DFT results

Compound	Symmetry	Case	Method	Remark	Result
single CO molecule on a free-standing h-BN monolayer with a pore formed by removing one six-membered ring and passivating each of the 6 edge atoms with one H	-	permeation TS	r2SCAN+rVV10	within the noise	imaginary frequency along the path in the rigid-sheet approximation 83 1/cm
Mo₂C (dimolybdenum carbide)	Pbcn	W hopping between interstitial positions, setting with a shortest and b longest	HSE06 on r2SCAN geometries	not checked against measurements; a lower path may be missing; a hybrid on so coarse a k-mesh is unreliable in a metal	migration energy in the (001) plane 1.02 eV
the aqueous cleavage of the Ta-O bond of TaO(OH)2-OTaO(OH)2 (a cluster model of Ta2O5) by HCl	-	3 further explicit waters, etchant at 1 mol/L, its parts already together, a path on which the metal first binds the new group	ωB97M-V/SMD//B3LYP-D4	this method missed its lab check; rough, as its top isn't a saddle; the metal has fewer neighbors than in many solids, so may react far more easily than its film; the metal may hold too few waters; ωB97M-V's barriers on metals are below measured ones; forms with a further bridge, which can be much lower, were left out	ΔE‡_elec(gas) contribution to ΔG‡ (25 °C) 54.1 kJ/mol; continuum solvation contribution to the Gibbs energy of activation at 25 °C -10.2 kJ/mol; zero-point energy contribution to the Gibbs free energy of activation at 25 °C -5.6 kJ/mol; finite-temperature enthalpy correction to the Gibbs free energy barrier (without ZPVE) at 25 °C 0.5 kJ/mol; entropic contribution (−TΔS‡) to the Gibbs free energy of activation at 25 °C -2.2 kJ/mol
gaseous tricarbonyl(1,3-cyclohexadiene)ruthenium (Ru(chd)(CO)3)	-	Ru atom (bonded to 7 C), one molecule in free space	r2SCAN on r2SCAN+rVV10 geometries	-	initial-state Bader charge of Ru (no core hole) 0.72 e; Bader charge on Ru in the core-hole state, including the charge of the hole 0.35 e
Cl-doped amorphous In-Zn-O (one Cl_O, In:Zn = 1:1)	-	-	r2SCAN	a learned potential made the glass; not checked against measurements; some sites trap no further electrons; some of its traps are shallow in r2SCAN, and may ionise in a larger cell	standard deviation among sites of the thermodynamic charge transition level (+1/-1) 0.31 eV
BH adlayer on the Ru(10-15) surface	-	simulation cell of 1.35 nm² in the surface plane	r2SCAN+rVV10//rev-vdW-DF2	-	average formation energy per adsorbate at a coverage of 0.7 nm⁻², relative to gas-phase BH₃ and H₂ -2.47 eV; average formation energy per adsorbate at a coverage of 3.0 nm⁻², relative to gas-phase BH₃ and H₂ -2.33 eV; average formation energy per adsorbate at a coverage of 5.9 nm⁻², relative to gas-phase BH₃ and H₂ -2.25 eV; average formation energy per adsorbate at a coverage of 11.8 nm⁻², relative to gas-phase BH₃ and H₂ -2.08 eV; average formation energy per adsorbate at a coverage of 14.8 nm⁻², relative to gas-phase BH₃ and H₂ -2.03 eV; average formation energy per adsorbate at a coverage of 17.7 nm⁻², relative to gas-phase BH₃ and H₂ -1.95 eV
gaseous Nb(SiH3)F4⁻	-	doublet, anion of: tetrafluoro(silyl)niobium	ωB97X-D3(BJ)	-	zero-point energy 0.863 eV
AlN(10-10) surface with every top-layer Al capped by one NH₂ and every top-layer N capped by one H	-	reaction N-AlMe2* + NH3 → N-AlMe(NH2)* + CH4 (co-reactant's ligand exchange; following N-H* + AlMe3 → N-AlMe2* + CH4; the grafted Al is bonded to one N and one NH2 of the surface), 0.93 nm² slab cell	r2SCAN+rVV10	not checked against measurements	adsorption energy of the reactant before it reacts (negative values mean binding) -0.39 eV; reaction energy ΔE, separated reactants → separated products -0.51 eV; ΔE_rxn from the separated reactants to the separated products, at the most favourable site found -1.16 eV; pre-desorption reaction energy, from separated reactants to adsorbed products -0.73 eV; desorption energy of the gaseous product 0.22 eV
vacancy of S beside a vacancy of S in free-standing monolayer PdS2 (pentagonal)	-	-	HSE06	a hybrid suits the metal reservoir poorly; not checked against measurements	E_form of the neutral defect relative to bulk α-S 4.64 eV; E^f(q = 0) at the S-rich limit 4.64 eV; E^f(q = 0) at the Pd-rich limit 3.36 eV
NH₂/NH-terminated β-Si₃N₄(0001) (6.0 and 6.0 nm⁻², respectively)	-	etch step (*N)2SiF2 + NH3(g) → (*N)SiF2(NH2) + *NH (NH3 breaking the Si-N back bond; once the site has reacted with 1 HF; the site also has a dative bond to *NH2), lateral cell area of 1.50 nm²	ωB97M-V//r2SCAN+rVV10 with a CCSD(T) cluster correction	r2SCAN+rVV10 missed its lab check on barriers	activation energy from the adsorbed state 1.56 eV; E_TS relative to the separated reactants 1.15 eV
aqueous-phase Si–C scission by OH⁻ in the SiF₃-CH₂SiH₃ cluster model of SiC or SiCO	-	3 extra explicit H2O, [etchant] = 1 M, associative pathway	ωB97M-V/SMD//B3LYP-D4	this method missed its lab check; no saddle was found, so a constrained structure stands in for it	ΔE_el(separated reactants → TS1, Si–O formation + H transfer) -21.0 kJ/mol
low-density non-crystalline InGaZnO₄ (mass density 5.53 g/cm³)	-	O atom (bonded to 1 In and 3 Zn; to 2 In and 2 Zn without the defect; 2.81 Å from the defect) at an O vacancy (charge 0; the missing O was bonded to 3 In and 1 Ga; nearest metals In at 2.2 Å, Ga at 2.2 Å, In at 2.4 Å, In at 2.8 Å and In at 3.0 Å)	HSE06 on r2SCAN geometries	such values missed their lab check; a learned potential made the glass	¹⁷O C_Q 3.49 MHz
4H-silicon carbide	-	Cl_C–Oᵢ center, 4H polytype, charge 0, spin 1/2, on the quasi-cubic site of C, about Cs symmetry, nucleus: Si with 4 C at 1.90 to 1.91 Å, 3.38 Å from the atom with the most spin	HSE06	the isotropic part lacks core polarization	²⁹Si A-tensor principal component of least magnitude -51.0 MHz; intermediate-magnitude principal value of the ²⁹Si hyperfine tensor -51.4 MHz; ²⁹Si principal hyperfine coupling constant of largest magnitude -58.2 MHz
reaction of H₂O₂ with Si(GeH₃)₄ in water to give H₂O and Si(GeH₃)₃(OGeH₃)	-	in pure water, 1 M undissociated molecules, continuum solvation only	LC-ωPBE-D3(BJ)/SMD//B3LYP-D4	checked against only a few measurements	change in Gibbs energy on reaction at 25 °C -392.1 kJ/mol
RuAl (ruthenium aluminide)	Pm-3m	free-standing (110) slab, 2.95 nm thick,, conduction along [001] at 300 K, 14 atomic planes thick	RPBE on rescaled r2SCAN geometries	not checked against measurements; functionals differ widely on its moments	width-normalized ballistic conductance at ΔE_F = -0.2 eV 47.0 G₀/nm; width-normalized ballistic conductance at ΔE_F = -0.1 eV 46.5 G₀/nm; width-normalized ballistic conductance at ΔE_F = +0.1 eV 42.4 G₀/nm; width-normalized ballistic conductance at ΔE_F = +0.2 eV 36.2 G₀/nm
a stack of MoSe2, WSe2 and WSe2 (bottom to top) in AbA BaB CbC stacking	-	sites lettered from the bottom, anions in capitals, strained to a common lattice	HSE06 on r2SCAN+rVV10 geometries	not checked against measurements	layer-projected weight of the conduction band minimum (CBM) on layer 2 from the bottom 0.00 %; layer-projected weight of the conduction band minimum (CBM) on layer 3 from the bottom 0.00 %
sinoite (disilicon dinitride oxide)	-	V_N–Hᵢ center, charge +1, spin 1/2, about C1 symmetry, nucleus: Si with 1 O at 1.60 Å and 2 N at 1.69 to 1.71 Å, with the most spin	HSE06	this charge is never the stable one; the isotropic part lacks core polarization	isotropic ²⁹Si hyperfine parameter A_iso -328 MHz; anisotropic HF interaction constant b for ²⁹Si (defined by A∥ = a + 2b) -29.6 MHz
OH-terminated α-cristobalite SiO₂(101), 4.9 single SiOH/nm²	-	reaction O-InMe2* + O3 → O-InMe(OOOMe)* (oxidant's insertion; following O-H* + InMe3 → O-InMe2* + CH4; the grafted In is bonded to one O and one OH of the surface), 1.63 nm² slab cell	HSE06-D3(BJ)//r2SCAN+rVV10	not checked against measurements; one determinant describes ozone poorly	TS energy vs. separated reactants -0.30 eV; reverse activation energy 2.34 eV
two-layer vdW heterostructure stacked AbA CbC with MoSe₂ beneath MoSSe (Se-Mo-S from the bottom)	-	stacking listed bottom to top, anions in uppercase, layers strained to a common in-plane lattice constant	optB86b-vdW	not checked against measurements; sensitive to the choice of valence shells	total energy relative to the AbA BaB configuration 25.16 meV per unit cell; interlayer gap Δz between the interfacial atomic planes 3.309 angstrom
gaseous AsF3	-	name: arsenic trifluoride	ωB97M-V//ωB97X-D3(BJ)	-	ionization energy without geometry relaxation 12.78 eV
ZB gallium(III) arsenide	-	B hopping between interstitial positions, path: the lowest for long-range travel, charge +1	PBEsol	a rival form or path lies close; the same calculation in r2SCAN missed its lab check	lowest principal value of the elastic dipole difference, saddle point minus orientation-averaged ground state (positive = expansive) -5.4 eV; intermediate principal value of the saddle-point elastic dipole tensor relative to the orientation-averaged ground state (positive = expansive) 0.0 eV; largest eigenvalue of ΔP_ij = P_ij(saddle) − ⟨P_ij(ground state)⟩ averaged over orientations (positive for lattice expansion) 7.4 eV
one Cl atom filling a monovacancy 3.8 Å beneath the Ir(100) surface	-	-	rev-vdW-DF2	the real surface reconstructs, unlike this one	Cl height above the topmost atoms of the clean surface -3.44 angstrom; Δr(Cl) relative to the lattice site 0.52 angstrom; closest chlorine–iridium contact distance 2.41 angstrom; Bader net atomic charge Q(Cl) -0.27 e; maximum host-atom displacement 0.10 angstrom
CuAu-ordered Ga₀.₅Al₀.₅As	-	W_Al defect, atomically ordered alloy	DD-RSH-CAM	-	d_NN(W–As) at q = +1 2.46 angstrom; off-centre displacement of the W atom at charge +1 0.02 angstrom; d_NN(W–As) at q = 0 2.44 angstrom; off-centre displacement of the W atom at charge 0 0.02 angstrom; d_NN(W–As) at q = -1 2.42 angstrom; off-centre displacement of the W atom at charge -1 0.03 angstrom
niobium–tin neutral-atom pair in isolation	-	lowest potential curve found, separated-atom asymptote set to zero	scalar-relativistic ωB97M-V	not checked against measurements	two-body interaction energy at 1.4 Å separation 47.05 eV; two-body interaction energy at 1.5 Å separation 31.08 eV; two-body interaction energy at 1.6 Å separation 20.33 eV; two-body interaction energy at 1.8 Å separation 8.130 eV; two-body interaction energy at 2 Å separation 2.131 eV; two-body interaction energy at 2.2 Å separation -0.383 eV
monoclinic zirconium dioxide	P2₁/c	Al_Zr defect, charge state -1, free-carrier scattering neglected, defect concentration 1 × 10²⁰ cm⁻³, directionally averaged	HSE06 (partly with r2SCAN force constants) + T-matrix and Boltzmann transport	the same calculation in r2SCAN missed its lab check on dopants that give free carriers; the defect's scattering is probably a little low; the host's anharmonic force constants fit less well than usual	suppression of the phonon thermal conductivity at 300 K 13 %; Δ(1/κ) at 300 K 13 m K/kW
Si2=N• dangling bond near the Si₃N₄/polar Al₀.₂₅Ga₀.₇₅N interfaces	-	3.4 Å into the amorphous Si3N4 from interface 2, the N face, (000-1), of Al0.25Ga0.75N against Si3N4, Fermi level at the VBM of Al0.25Ga0.75N, against H2 molecules	HSE06	one site in one model; the defect moves or rebonds away from this site; not checked against measurements	E_f from the H-passivated site, q = +1 0.70 eV
bare α-Al2O3(0001)	-	surface O atom (bonded to 2 Al, and to Si of the adsorbate; 0.1 Å above the adsorbate-free surface's top heavy atom) beside the adsorbed product of the step SiMe2(NMe2)2 → SiMe2(NMe2)* + NMe2*, coverage 0.73 per nm²	PBEsol ΔSCF on r2SCAN+rVV10 geometries	its lab check passed, but had no case like this; the product may have lower forms	O 1s core-electron binding energy (CEBE) from the adsorbate-free substrate's vacuum level on a scale anchored to one measured line 537.05 eV; oxygen 1s core-electron binding energy shift (ΔCEBE) from the same level in the substrate 1.59 eV
CH₃CNHCH₃* dissociation to CH₃CNHCH₂* + H* at the (111) surface of rhodium	-	-	r2SCAN+rVV10//rev-vdW-DF2	the same calculation in rev-vdW-DF2 missed its lab check; the slab's lower magnetic state isn't used	activation energy from the adsorbed reactant 0.82 eV
gaseous BMe3(PH3)	-	name: trimethyl(phosphine)boron	binary-encounter-Bethe (BEB) theory on Hartree-Fock orbitals with an ωB97M-V threshold	not checked against measurements	electron-impact TICS at 70 eV 15.9 Å²; electron-impact TICS at 100 eV 15.2 Å²; electron-impact TICS at 200 eV 11.7 Å²; electron-impact TICS at 500 eV 6.72 Å²; electron-impact TICS at 1000 eV 4.03 Å²
CH₃C(CH₂)OH adsorbed on CoAl(110) exposing both Al and Co atoms	-	-	detailed balance with unit sticking on rev-vdW-DF2	this method missed its lab check on binding energies	base-10 logarithm of the desorption rate constant in s⁻¹ at 200 °C 1.9; base-10 logarithm of the desorption rate constant in s⁻¹ at 300 °C 4.8; base-10 logarithm of the desorption rate constant in s⁻¹ at 400 °C 6.8
gas-phase reaction HfI4 + Si(CH3)(OSiH3)3 → Hf(CH3)I3 + SiI(OSiH3)3	-	second reactant: a molecular model of a methyl; surface modeled: a low-k organosilicate	PW6B95-D3(BJ)//ωB97X-D3(BJ)	not checked against measurements; another of the model's groups binds in the highest saddle, which may lie too low	activation enthalpy at 298 K relative to the separated reactants on the singlet surface 113.9 kJ/mol
clean Si(001)-2x1, one subsurface Ga just under the site	-	reaction SiH4(g) → SiH3* + H* (dissociative adsorption) at the two atoms of one dimer (bare Si and bare Si), 2.36 nm² slab cell	r2SCAN+rVV10	-	ZPE shift of the forward reaction barrier, from the adsorbed state -0.01 eV; ΔE_ZPE of the TS with respect to the separated reactants 0.02 eV; change in the pre-reaction adsorption energy on including ZPE 0.04 eV; change in zero-point energy from the separated reactants to the product 0.06 eV